First-principles data

Compound & Symmetry & System & Method & Work function [eV] \\
\hline
RuB & Immm & (100) surface, 4.3 Å film & PBEsol & 4.72 \\